First-principles data

Calculations on a (100)-oriented surface of Y2AlSi2 (Immm) (12.2 Å thin film) with r²SCAN yield a surface energy of 1.49 J m⁻². With LDA, we obtain for a (010)-oriented surface of ordered Cd0.75Hg0.25Te (Cm) (4.6 Å thin film) (remark: doubtful: it includes the strain energy of another functional's geometry) a surface energy of 0.33 J m⁻². With PET-OMat-S (machine-learned potential), we obtain for a (100)-oriented surface of PtNiSi2 (Pmn21) (3.5 Å thin film) a surface energy of 1.44 J m⁻². Calculations on a (001)-oriented surface of rock-salt ZnO (10.7 Å thin film) with GGA-PBE (remark: doubtful: it includes the strain energy of another functional's geometry) yield a surface energy of 0.52 J m⁻².